Simulation summary

Q: What does GGA-PBEsol give for willemite-II silicon nitride (+0.75% strain applied along the [111] axis)?
A: The E(ε) − E(0) is 0.758 meV per atom and the uniaxial stress σ (positive in tension) is 3.596 GPa.

Q: What does GGA-PBEsol give for orthorhombic Ag5In3Sb4 in Pmm2 (strained +1.8% in shear between [001] and [010])?
A: The E(ε) − E(0) is 0.385 meV per atom and the τ is 0.294 GPa.

Q: What does GGA-PBEsol give for MgHgS2 in P-4m2 (-1.2% biaxial strain in the (001) plane)?
A: The E(ε) − E(0) is 1.049 meV per atom and the average of the two in-plane principal stresses (tension taken as positive) is -0.573 GPa.

Task: estimate the GGA-PBEsol result for tetragonal ordered Hf0.5Zr0.25Ti0.25O2 in P-42m (ε_biax = -2.4% in the (001) plane).
Answer: E(ε) − E(0) 19.54 meV per atom and average of the two in-plane principal stresses (tension taken as positive) -12.41 GPa

Q: What does EAM (force field) give for monoclinic CoPd3Ni2 in C2/m (ε = -4.5% along [001], all other strain components zero)?
A: The E(ε) − E(0) is 23.87 meV per atom and the uniaxial stress σ (positive in tension) is -13.58 GPa.

Task: estimate the PBE+D3 result for monoclinic B2NP in Cm (-1.2% strain applied along the [001] axis).
Answer: E(ε) − E(0) 1.719 meV per atom and uniaxial stress σ (positive in tension) -4.692 GPa

Q: What does TPSS give for marcasite-type ruthenium ditelluride (+2.4% strain applied along the [100] axis)?
A: The E(ε) − E(0) is 5.201 meV per atom and the uniaxial stress σ (positive in tension) is 3.004 GPa.

Q: What does LDA give for CdZn3O4 in P3m1 (+4.5% uniaxial strain along [0001])?
A: The E(ε) − E(0) is 11.63 meV per atom and the uniaxial stress σ (positive in tension) is 7.181 GPa.

Q: What does PET-OMat-S (machine-learned potential) give for a sheet of InGaSe2 (+2.4% biaxial strain in its plane)?
A: The E(ε) − E(0) is 8.314 meV per atom and the average in-plane stress (tensile positive) is 1.554 N/m.

Task: estimate the GGA-PBE result for wurtzite ZnS in P63mc (+1% uniaxial strain along [0001]).
Answer: E(ε) − E(0) 0.621 meV per atom and uniaxial stress σ (positive in tension) 1.153 GPa

Task: estimate the GGA-PBE result for Zn2ZrTiO6 in C2/m (+1% biaxial strain in the (001) plane).
Answer: E(ε) − E(0) 1.729 meV per atom and average of the two in-plane principal stresses (tension taken as positive) 2.145 GPa

Task: estimate the PBE+D3 result for trigonal ordered Sn0.75Si0.25 in P3m1 (ε_biax = -3% in the (0001) plane).
Answer: E(ε) − E(0) 18.39 meV per atom and average of the two in-plane principal stresses (tension taken as positive) -2.869 GPa

Q: What does r²SCAN give for orthorhombic Ga2AlAs2Sb in Imm2 (-2.25% strain applied along the [100] axis)?
A: The E(ε) − E(0) is 4.562 meV per atom and the uniaxial stress σ (positive in tension) is -2.594 GPa.

Q: What does PBEsol+D3 give for a two-dimensional crystal of Zn2PBr (uniaxial ε = -0.75% along the shortest lattice translation)?
A: The E(ε) − E(0) is 0.351 meV per atom and the uniaxial stress (tension positive) is -0.444 N/m.

Task: estimate the rigid-ion Morse (force field) result for cubic BaSrZrSnO6 in F-43m (ε_biax = +1.6% in the (001) plane).
Answer: E(ε) − E(0) 7.578 meV per atom and average of the two in-plane principal stresses (tension taken as positive) 5.166 GPa

Task: estimate the LDA result for monoclinic ordered GeS0.2Se0.4Te0.4 in Cm (ε_biax = -1.5% in the (001) plane).
Answer: E(ε) − E(0) 2.710 meV per atom and average of the two in-plane principal stresses (tension taken as positive) -1.304 GPa

Q: What does PET-MAD-S 1.6+D3(BJ) (machine-learned potential) give for orthorhombic ordered Hf0.25Zr0.75O2 in Pmm2 (ε_biax = +1.6% in the (100) plane)?
A: The E(ε) − E(0) is 5.281 meV per atom and the average of the two in-plane principal stresses (tension taken as positive) is 4.544 GPa.

Q: What does GGA-PBE give for cubic antiperovskite Ca3SbN (-2% strain applied along the [110] axis)?
A: The E(ε) − E(0) is 3.523 meV per atom and the uniaxial stress σ (positive in tension) is -2.461 GPa.

Q: What does r²SCAN give for orthorhombic GeSi2O6 in C222 (+1% strain applied along the [001] axis)?
A: The E(ε) − E(0) is 0.349 meV per atom and the uniaxial stress σ (positive in tension) is 0.876 GPa.

Q: What does Stillinger-Weber (force field) give for Cd5S2SeTe2 in R3m (-1.5% uniaxial strain along [0001])?
A: The E(ε) − E(0) is 1.642 meV per atom and the uniaxial stress σ (positive in tension) is -1.214 GPa.

Q: What does Stillinger-Weber (force field) give for cubic mercuric telluride in F-43m (strained +3% in shear between [110] and [001])?
A: The E(ε) − E(0) is 1.662 meV per atom and the τ is 0.519 GPa.

Task: estimate the PET-OMat-S (machine-learned potential) result for orthorhombic tridymite (SiO2) in C2221 (-1% uniaxial strain along [010]).
Answer: E(ε) − E(0) 0.374 meV per atom and uniaxial stress σ (positive in tension) -0.745 GPa

Task: estimate the PET-OMAD-S (machine-learned potential) result for orthorhombic ordered Sn0.5Ge0.5O2 in Pmn2_1 (-1% strain applied along the [100] axis).
Answer: E(ε) − E(0) 1.102 meV per atom and uniaxial stress σ (positive in tension) -3.284 GPa

Task: estimate the SevenNet-0+D3(BJ) (machine-learned potential) result for MgS in F-43m (-0.75% uniaxial strain along [111]).
Answer: E(ε) − E(0) 0.304 meV per atom and uniaxial stress σ (positive in tension) -0.584 GPa